With evGW0@r²SCAN, we obtain for C10H5Cl2NO2 [P-1] a calculated smallest direct gap of 5.492 eV.
With HSE06, we obtain for Ba2Al3GaSe8 [Pm] a calculated smallest direct gap of 3.762 eV.
Calculations on a sheet of WS2 (-0.5% biaxial strain in its plane) with PBEsol yield a calculated smallest direct gap of 2.015 eV.
With MVS, we obtain for Be2AsN3 [Cmc2_1] a calculated smallest direct gap of 4.998 eV.